[r2SCAN + transition-state theory] a-In-Ga-Zn-O (In:Ga:Zn = 1:2:1) containing an H_i defect, N = 171 atoms, sample 8 (remark: a learned potential made the glass; the activation energy is too high, to judge by measurements): activation energy of the defect's diffusivity at charge +1, 100 to 400 °C = 1.60 eV, log10 D_0 (cm²/s), q = +1, 100–400 °C = -0.9
[binary-encounter-Bethe (BEB) theory on Hartree-Fock orbitals with an ωB97M-V threshold] gaseous Se(NH2)2, name: diamidoselenium (remark: not checked against measurements): total electron ionization cross section at 70 eV = 9.12 Å², total electron ionization cross section at 100 eV = 8.78 Å², total electron ionization cross section at 200 eV = 6.87 Å², total electron ionization cross section at 500 eV = 3.99 Å², total electron ionization cross section at 1000 eV = 2.41 Å²
[harmonic transition-state theory on r2SCAN+rVV10//rev-vdW-DF2] elementary step NH* → H* + N* on NH/Ir(111) (7.8 NH nm⁻² preadsorbed), supercell area of 1.03 nm² (remark: the same calculation in rev-vdW-DF2 missed its lab check on clean surfaces' barriers): 200 °C forward rate constant, log10(k/s⁻¹) = 3.5, 300 °C forward rate constant, log10(k/s⁻¹) = 5.2, 400 °C forward rate constant, log10(k/s⁻¹) = 6.5, log10(k_rev/s⁻¹) at 300 °C, per site at unit coverages = 2.2
[r2SCAN+rVV10] atomic H adsorbed on amorphous Al2O3 with 7.2 F per nm², areal density of adsorbates: 0.90 nm⁻² (remark: one small patch, and a learned potential made the glass; the surface is metastable, as it has a lower form): net Bader charge of the adsorbate = 0.66 e, ΔE_vac on adsorption = -0.34 eV, adsorbate spin magnetic moment from Hirshfeld partitioning (absolute value) = 0.01 Bohr magnetons
[PBEsol] B2 RuAl in Pm-3m, Sb on Al's site (remark: not checked against measurements): relaxation volume ΔV_rel = 6.0 Å^3, dE_f/dε for biaxial strain in the (001) plane, tension positive = -87 meV/%, strain coefficient of the formation energy for uniaxial stress along [100], tension positive = -29 meV/%
[harmonic transition-state theory on RPBE//rev-vdW-DF2] the reaction NCH2CHN* → CH2CHN* + N* on Al/Ni-terminated NiAl(110): 200 °C forward rate constant, log10(k/s⁻¹) = 0.0, 300 °C forward rate constant, log10(k/s⁻¹) = 2.4, 400 °C forward rate constant, log10(k/s⁻¹) = 4.1, log10(k_rev/s⁻¹) at 300 °C, per site at unit coverages = 3.8
[PBEsol on r2SCAN+rVV10 geometries] substrate-free HfO₂ film 6 cation layers thick, cut parallel to the (010) plane of the antipolar Pbca crystal, indexed with a = 10.0 Å, b = 5.2 Å, c = 5.0 Å, no adsorbates (remark: not checked against measurements): γ_surf (mean of both faces) = 1.81 J/m2, E − E(bulk monoclinic P21/c) = 516.4 meV per cation, relative energy of the parent bulk polymorph, referenced to bulk monoclinic P21/c = 42.3 meV per cation, abs(E_vac(top face) − E_vac(bottom face)) = 0.00 eV
[ωB97X-D3(BJ)] gas-phase protolysis Cu(iPr-amd) + HCOOH → Cu(HCOO) + HiPr-amd, HiPr-amd: N,N'-diisopropylacetamidine, iPr-amd: N,N'-diisopropylacetamidinate: internuclear separation of the reacting Cu–N bond in the first reactant = 2.02 Å, Cu-N Mayer BO (reacting bond, reactant 1) = 0.97, net charge on the Cu atom in reactant 1 by Hirshfeld partitioning = 0.36 e, reacting H-O bond distance in reactant 2 = 0.97 Å, Mayer bond order of the second reactant's reacting hydrogen–oxygen bond = 0.95
[r2SCAN] rhombohedral lanthanum aluminate, Si replacing Al, q = +1: average partial charge from Bader analysis of 6 oxygen atoms 1.8 Å away from the defect center = -1.56 e, average partial charge from Bader analysis of 8 lanthanum atoms 3.3 Å away from the defect center = 2.16 e, average partial charge from Bader analysis of 3 aluminum atoms 3.8 Å away from the defect center = 2.52 e
[PBE0-D3(BJ)//ωB97X-D3(BJ)] dissociative electron attachment to gas-phase RuI₃ yielding RuI₂⁻ + I (remark: not checked against measurements): reaction threshold energy from thermochemistry at 0 K = -1.12 eV
[transition-state theory on optB88-vdW//r2SCAN+rVV10] bare Ru(0001), methoxo(methyl)bis(methylcyclopentadienyl)hafnium adsorbed on a full inhibitor layer of pyridine (bound by pyridine → pyridine*; 2.5 per nm²), less one molecule per cell,, 1.57 nm² cell (remark: not checked against measurements; with estimated vibrations): activation energy for molecular desorption from the Arrhenius equation at 250 °C = 1.37 eV, log10 of the molecular desorption rate constant in s⁻¹ at 150 °C = 5.1, log10 of the molecular desorption rate constant in s⁻¹ at 250 °C = 8.2, log10 of the molecular desorption rate constant in s⁻¹ at 350 °C = 10.3
[RPBE//r2SCAN+rVV10] Si(111), with one H on each top Si atom, etch step Cl(g) → Cl (on the site's own Si), with the surface's Si-Si (the named bond) parted (the first reaction of Cl• near the Si-Si back bond of (*Si)2SiCl2; once the site has reacted with 1 HCl), 1.15 nm² cell (remark: not checked against measurements; the path was followed in a higher electronic state; without the halogen atom's spin-orbit coupling): E(product) − E(separated reactants) = -1.41 eV
[r2SCAN+rVV10//rev-vdW-DF2] surface reaction MoO₂Cl(ads) → MoOCl(ads) + O(ads) on the Mo/N-terminated (001) plane of β-Mo₂N (remark: the same calculation in rev-vdW-DF2 missed its lab check): energy barrier for the surface reaction from the adsorbed initial state = 0.94 eV
[r2SCAN+rVV10] adsorbed NH₂ on clean Cu₂O(111), molecular adsorption, coverage 0.81 nm⁻² (remark: distant slab atoms move, so it may depend on the cell's size; the surface is metastable, as it has a lower form): shortest bond from adsorbate N to surface Cu = 1.85 Å, largest N-H bond length change upon adsorption = -0.011 Å
[PBE0-D3(BJ)] gaseous NbF4(NEt2): dipole moment μ = 4.92 D, HOMO eigenvalue = -7.93 eV, calculated E_gap (HOMO-LUMO) = 5.55 eV, ZPE = 388.7 kJ mol⁻¹, S°(298 K) = 482 J/(mol K), ω of the strongest IR band (harmonic) = 660 1/cm
[PBE0-D3(BJ)//ωB97X-D3(BJ)] gas-phase dissociative ionization e⁻ + PGMEA → CH3OCH2CH(CH3)OCO⁺ (as loosely held pieces) + CH3 + 2 e⁻, parent molecule: 1-methoxy-2-propyl acetate: reaction threshold energy from thermochemistry at 0 K = 9.89 eV
[scalar-relativistic PBE0] pair of neutral P and Sc atoms in vacuum, lowest electronic state found, head-on collision, vs. center-of-mass energy (remark: not checked against measurements): minimum interatomic separation R_min in a collision at 1000 eV = 0.4437 Å, minimum interatomic separation R_min in a collision at 3000 eV = 0.2878 Å
[r2SCAN] GaN (gallium nitride) in P6₃mc, H_N at the perfect basal screw dislocation, Burgers vector 1/3⟨11-20⟩, line along ⟨11-20⟩, core structure: shuffle set, in the middle of a six-membered ring, one defect per 12.7 Å of line: nearest-neighbor distance of H in bulk, q = +2 = 2.06 Å, Löwdin charge of H in the bulk, charge state +2 = -0.15 e
[ωB97M-V/C-PCM//B3LYP-D4] aqueous reaction HF + [Si(OH)3(OGa(OH)3)]⁻ → Si(OH)4 + [GaF(OH)3]⁻, undissociated solutes at 1 mol L⁻¹ in pure water, no explicit solvent molecules (remark: checked against only a few measurements; continuum solvation is poor at so high a charge): free energy of reaction ΔG_r (T = 25 °C) = -31.0 kJ mol⁻¹
[HSE06 on r2SCAN geometries] amorphous In-Ga-Zn oxide (In:Ga:Zn = 1:1:2), O atom (bonded to 2 In, 1 Ga and 1 Zn; 3.76 Å from the defect) at interstitial H (charge -1; as H on metal; nearest metals Zn at 1.8 Å, In at 1.9 Å, Zn at 2.9 Å, Ga at 3.0 Å and Zn at 3.2 Å) (remark: such values missed their lab check; a learned potential made the glass; usually not the lowest form at this charge): NQCC C_Q for ¹⁷O = 3.11 MHz
[r2SCAN+rVV10] SiO₂(101) (α-cristobalite, 4.9 single silanols/nm²), band of the O-H stretch of OH bonded to Hf (one mode per cell) at the reacting site after the step Hf-O-H* + ZrCl4 → Hf-O-ZrCl3* + HCl (earlier: HfCl4 binds at O-H and loses Cl as HCl, then H2O replaces the grafted group's Cl with OH, releasing HCl (three times)), 1.6 nm² surface cell (remark: such values missed their lab check in r2SCAN+rVV10; the product may have lower forms): band position (harmonic approximation) = 3861 1/cm, anharmonic frequency (Morse estimate) = 3675 1/cm, harmonic band position after H → D exchange = 2813 1/cm
[r2SCAN+rVV10] 180° (010) wall between ferroelectric domains of Pca21 orthorhombic ZrO₂, no reversal of the tetragonal pattern, no shift of the polar layers, a strained +3% and b strained 0% in the plane normal to the polar axis: average length of the bonds formed by Zr within a ferroelectric domain = 2.177 Å, l_av(Zr), domain wall = 2.199 Å, ⟨d(Zr)⟩, saddle point of wall motion = 2.265 Å
[HSE06 on r2SCAN+rVV10 geometries] 180° (010) wall between ferroelectric domains of Pca21 orthorhombic Hf₀.₅Zr₀.₅O₂, with the tetragonal pattern reversed and the polar layers in register, which is locally Pbca, cations ordered in planes that alternate along c, at -1% biaxial strain across the polar axis (remark: not checked against measurements): domain-wall energy = -30.8 mJ/m², wall-migration barrier for the entire wall advancing one step, each O staying in its own cation tetrahedron = 450.1 mJ/m²
[rev-vdW-DF2] the reaction Ti(NH2)Cl* → Ti(NH)Cl* + H* on N/Ti-terminated TiN(100) (remark: this method missed its lab check; the barrier may be too low, as DFT didn't follow the whole path): energy barrier for the surface reaction from the adsorbed initial state = 0.79 eV
[HSE06 on r2SCAN geometries] amorphous In-Ga-Zn oxide (In:Ga:Zn = 1:1:4), Zn atom (bonded to 4 O at 1.86 to 2.12 Å), defect-free, quenched sample 2 (remark: such values missed their lab check; a learned potential made the glass): zinc-67 quadrupolar coupling C_Q = 35.0 MHz
[ωB97M-V/SMD//B3LYP-D4 with 12 explicit outer waters] the aqueous equilibrium [Fe(OH)3(H2O)3] ⇌ [Fe(OH)4]⁻ + 2 H2O + H⁺ (remark: this method missed its lab check; the method's mean absolute error on like measurements is 1.6 log units): pK_a at 25 °C = 8.8, standard reaction free energy ΔG° at 25 °C = 50.0 kJ mol⁻¹
[HSE06 on r2SCAN geometries] low-density a-InGaZnO₄ (ρ = 5.53 g/cm³), O atom (neighbours Ga at 1.87 Å (which has 4 O), Zn at 2.02 Å (4 O), In at 2.24 Å (6 O), In at 2.50 Å (5 O); 3.08 Å from the defect) at interstitial H (charge -1; as H on metal; nearest metals Zn at 1.8 Å, In at 1.9 Å, Ga at 2.6 Å, Zn at 2.7 Å and Ga at 3.4 Å) (remark: such values missed their lab check; a learned potential made the glass; usually not the lowest form at this charge): NQCC C_Q for ¹⁷O = 3.43 MHz, EFG asymmetry parameter η = 0.25
[r2SCAN] RuSi (ruthenium monosilicide) in Pm3̄m, boron trapped by the silicon vacancy, B coordinated by 4 Ru and 1 Si (remark: not checked against measurements): ZPE-uncorrected E_bind(B_i–vacancy) with attraction taken as positive = 1.41 eV, interstitial B–vacancy binding energy including zero-point energy (positive = attractive) = 1.45 eV
[HSE06 on r2SCAN+rVV10 geometries] Hf₀.₅Zr₀.₅O₂:Al (6.25 cat%) in the monoclinic P21/c phase with compensating V_O on 1.56% of sites, epitaxial constraint: polar phase (001), biaxial strain -2%, orientation of lowest energy for this phase, 1 SQS, Hf₁₅Zr₁₅Al₂O₆₃ (remark: not checked against measurements): highest occupied level relative to that of the polar Pca2_1 film, aligned at the anions = -0.05 eV, CBM position referenced to the CBM of the polar Pca21 film, using anion alignment = 0.04 eV
[PBEsol] Cu₃Al in Pmmn, site-exchange disorder, long-range order parameter S = 0.00, with 1 fully ordered and 0 fully disordered: crystallographic density D_x = 7.48 g/cm³, (V − V_perfect)/V_perfect at equal number of lattice sites (uncertainty ≥ 0.5 pp) = 1.4 %
[scalar-relativistic r2SCAN] an isolated pair of neutral C and Cs atoms, lowest electronic state found, spin-unrestricted: number of unpaired electrons (n_α − n_β) at r = 0.15 Å = 1, number of unpaired electrons (n_α − n_β) at r = 0.2 Å = 1, number of unpaired electrons (n_α − n_β) at r = 0.25 Å = 1, number of unpaired electrons (n_α − n_β) at r = 0.3 Å = 1, number of unpaired electrons (n_α − n_β) at r = 0.35 Å = 1, number of unpaired electrons (n_α − n_β) at r = 0.4 Å = 1
[ωB97X-D3(BJ)] gaseous ZnCl(NEt2)⁻, doublet, anion of: chloro(diethylamido)zinc: zero-point vibrational energy = 3.762 eV